DFT results

ScAlN2 (Cm) by DFT (PBE) => theoretical direct band gap 3.336 eV